Calculated properties

1. non-crystalline In–Ga–Zn oxide with [In]:[Ga]:[Zn] = 2:2:1, O atom (bonded to 1 In, 2 Ga and 1 Zn; to 1 In and 2 Zn without the defect; 2.57 Å from the defect) at interstitial H (charge -1; as H on metal; nearest metals Zn at 1.6 Å, In at 2.0 Å, In at 3.3 Å, Ga at 3.4 Å and In at 3.6 Å): LAK on r2SCAN geometries (remark: such values missed their lab check; a learned potential made the glass; usually not the lowest form at this charge; includes a lasting rearrangement of the glass) nuclear quadrupole coupling constant C_Q of ¹⁷O -2.88 MHz